Computed values

* gaseous Mo(N(CH3)2)3(HCOO): ωB97M-V//ωB97X-D3(BJ) singlet–triplet gap (E$_{T}$ − E$_{S}$) 10.9 kJ mol⁻¹
* amorphous In-Ga oxide (In:Ga = 3:1), O atom (bonded to 4 In; 2.77 Å from the defect) (the higher in shift of 2 such) at an O vacancy holding two H (charge +2; as one H on metal and a hydroxyl; the missing O was bonded to 3 In and 1 Ga; nearest metals In at 2.1 Å, Ga at 2.2 Å, In at 2.2 Å, In at 2.5 Å and In at 3.4 Å): r2SCAN (remark: not checked against measurements; a learned potential made the glass; without the cell's charged background, about 0.2 eV higher per unit of positive charge; with the core hole its sign may differ) initial-state chemical shift of the O 1s binding energy from its mean in the defect-free film 0.35 eV, O 1s binding energy shift in the initial-state approximation, relative to the same atom without the defect 0.08 eV
* the gas-phase abstraction PtCl2(CO)2 + GeH3 → PtCl(CO)2 + GeH3Cl: transition-state theory with Eckart tunneling on r2SCAN-D4//ωB97X-D3(BJ) (remark: not checked against measurements; overstated, as the saddle lies below the reactants; strong spin-orbit coupling is left out) common logarithm of the high-pressure limiting rate coefficient in cm³ molecule⁻¹ s⁻¹ at 100 °C -9.9, common logarithm of the high-pressure limiting rate coefficient in cm³ molecule⁻¹ s⁻¹ at 200 °C -10.5, common logarithm of the high-pressure limiting rate coefficient in cm³ molecule⁻¹ s⁻¹ at 300 °C -11.0, common logarithm of the high-pressure limiting rate coefficient in cm³ molecule⁻¹ s⁻¹ at 400 °C -11.3
* shorted Hf$_{0.5}$Zr$_{0.5}$O$_{2}$-based FeCAP (Pca21 phase, (001) orientation) with CoSi$_{2}$(001) electrodes terminated by silicon, 8 cation planes thick, ordered alloy, fluorite-type CoSi2 strained to fit the film, abrupt single-domain model, polarization counted from cubic fluorite, with 1/2 O removed and 1/2 F added for each outermost cation at its top interface, polarized away from the top interface: r2SCAN+rVV10 (remark: not checked against measurements; the electrode is strained by up to 5.1%) normal component of the zero-field polarization for the geometry of the film's central layers, measured from centrosymmetric cubic fluorite 57.6 μC/cm², D at the film center 58.4 μC/cm², mid-film strain along the film normal, referenced to bulk with identical in-plane lattice constants -0.1 %
* uncovered (0001) surface of the hexagonal phase of La$_{2}$O$_{3}$, ordered monolayer of the amine C10H6F17N (R-NH2 → RNH2*, R = 1H,1H,2H,2H-perfluorodecyl): r2SCAN+rVV10 on rev-vdW-DF2 geometries (remark: this kind of calculation missed its lab check) packing density with the lowest energy per molecule among 2.49, 2.99 and 3.74 2.99 molecules/nm²
* anosovite-type Ta$_{3}$N$_{5}$, $\mathrm{Pb_{Ta}}$ defect, 8f site, 6-fold N coordination, ⟨d⟩ = 2.09 Å: HSE06 Pb–N nearest-neighbour bond length for charge +3 2.11 Å, Pb off-site displacement, q = +3 1.79 Å, Pb–N nearest-neighbour bond length for charge -1 2.07 Å, Pb off-site displacement, q = -1 0.13 Å, Pb–N nearest-neighbour bond length for charge -3 2.18 Å, Pb off-site displacement, q = -3 0.26 Å
* polar orthorhombic (Pca21) Hf$_{0.25}$Zr$_{0.75}$O$_{2}$ with Sc on 12.5% of the cation sites and compensating vacancies on 3.12% of the O sites, zero pressure, one Zr$_{21}$Hf$_{7}$Sc$_{4}$O$_{62}$ SQS: r2SCAN+rVV10 average effective coordination number of O 3.4, average first-shell bond length of O 2.136 Å
* Cl-doped 2H-WSe$_{2}$ (P63/mmc) with 1% of Se sites substituted (3.2×10²⁰ cm⁻³), layered bulk, neutral dopants in a periodic supercell, undoped r2SCAN+rVV10 lattice parameters, without SOC: r2SCAN on r2SCAN+rVV10 geometries (remark: the same calculation in HSE06 missed its lab check) optical effective mass for E ∥ c (pure host, rigid bands, equal electron count) 0.511 m₀, Drude effective mass transverse to the c axis of the dopant-free host with the same number of electrons in rigid bands 0.562 m₀
* the second transition state in the aqueous cleavage of the Si-Si bond of SiF3-SiH2F (a cluster model of silicon) by HF, 3 further explicit waters, etchant at 1 mol/L, associative path; at this point: Si-Si breaks and H transfer: B3LYP-D4/C-PCM Si–Si distance to the leaving group 3.045 Å, imaginary frequency magnitude 267 1/cm
* tetragonal MgF$_{2}$, $\mathrm{Ru_{i}}$ defect: r2SCAN Ru–F nearest-neighbour bond length for charge -2 2.32 Å
* α-cristobalite SiO$_{2}$(101) surface with 4.9 single silanol groups/nm², reaction O-GaEt2* + OH → O-GaEt(CH2CH2)* + H2O (hydrogen abstraction by a radical; following O-H* + GaEt3 → O-GaEt2* + C2H6; the grafted Ga is bonded to one O and one OH of the surface), periodic cell with a 1.63 nm² cross section: r2SCAN+rVV10 zero-point contribution to the reaction energy, with reactants and products each at infinite separation -0.04 eV
* amorphous In-Ga oxide (In:Ga = 1:2), O atom (bonded to 1 In and 3 Ga; 3.56 Å from the defect) at an O vacancy holding one H (charge -1; as H on metal; the missing O was bonded to 1 In and 2 Ga; nearest metals Ga at 1.7 Å, Ga at 1.9 Å, In at 2.2 Å, In at 3.2 Å and Ga at 3.5 Å): HSE06 on r2SCAN geometries (remark: such values missed their lab check; a learned potential made the glass; the structure isn't a minimum in HSE06; metals trap two of the electrons, and in HSE06 such forms are almost never as stable as charge +1) oxygen-17 quadrupolar coupling C_Q 4.16 MHz